{"formula": "the reaction Zr(CH3O)(CH3)* → Zr(CH3)* + CH3O* on Al-terminated D023-ZrAl3(110)", "xc": "rev-vdW-DF2", "Zr-O bond length in the transition state (breaking bond) [Å]": 3.12, "ν‡ (magnitude of the imaginary frequency, fixed slab) [cm^-1]": 140, "q_ads(TS), net Bader charge [e]": -0.77, "zero-point vibrational energy correction to the forward reaction barrier [eV]": -0.03}